formula	symmetry	system	measured	method	formation energy [eV atom⁻¹]
Ga7AlSb4As4	Pm	-	-	r2SCAN+rVV10	-0.32
cubic Pb4Bi3	I-43d, No. 220	-	-	r2SCAN+rVV10	0.01
hexagonal Mg2HfZr3N6	P6_3/mmc, No. 194	-	-	r2SCAN	-1.75
rhombohedral SiS2F12	R-3, No. 148	-	-	r2SCAN+rVV10	-2.34
CrO2	Pbcn	-	CrO2 (P42/mnm): formation enthalpy -598 kJ/mol (298 K)	r2SCAN+U	-2.04
triclinic SbAs7Cl20	P1, No. 1	-	-	rev-vdW-DF2	-0.75
Sc4S3	R-3m	-	-	r2SCAN	-1.79
tetragonal InAlP2	P-4m2, No. 115	-	-	r2SCAN+rVV10	-0.53
C54 TiGe2	-	-	-	PBEsol	-0.52
monoclinic Cs4Te3O9	C2, No. 5	-	-	HSE06	-1.30
monoclinic Mg5In6	C2/m, No. 12	-	-	r2SCAN	-0.11
tetragonal MgMnSe2	P-4m2, No. 115	-	-	r2SCAN	-1.20
rhombohedral GaGeAsSe	R3m, No. 160	-	-	r2SCAN+rVV10	-0.28
monoclinic CdTi3O7	Cc, No. 9	-	-	HSE06	-2.78
orthorhombic Lu2IBr5	F222, No. 22	-	-	r2SCAN	-1.98
rhombohedral Ti2NbB6	R-3m, No. 166	-	-	r2SCAN	-1.01
cubic Cs6RbNaPb8	Pa-3, No. 205	-	-	r2SCAN+rVV10	-0.37
orthorhombic Cs2(NO3)Cl	Pnma, No. 62	-	-	r2SCAN+rVV10	-1.46
RuZn5	I4	no spin	-	r2SCAN	-0.15
triclinic Li3Se4	P-1, No. 2	-	-	r2SCAN+rVV10	-0.83
Rb2TiTe5	I4/mcm	-	-	r2SCAN+rVV10	-0.80
trigonal RbGa5SnP6	P3m1, No. 156	-	-	HSE06	-0.46
orthorhombic CuSbTe	Pnma, No. 62	-	-	r2SCAN	-0.08
monoclinic SrTeO3	P2_1/c, No. 14	-	-	HSE06	-1.92
triclinic SmYbHf2Si8C3N11	P1, No. 1	-	-	r2SCAN	-1.27
Fe2Ni	I4/mmm	-	-	r2SCAN	-0.05
hexagonal Si3N4	P-6, No. 174	-	Si3N4 (β, P63): formation enthalpy -827.8 kJ/mol	r2SCAN	-1.24
Ga2SbP	I-42d	-	-	r2SCAN+rVV10	-0.33
cubic Lu2Co3Ni	P4_332, No. 212	-	-	r2SCAN	-0.24
MoPt2	C2/m	no spin	-	r2SCAN	-0.39
cubic VCrGa2	Fm-3m, No. 225	-	-	r2SCAN	-0.18
tetragonal Cu3SiS4	I-42m, No. 121	-	-	r2SCAN	-0.54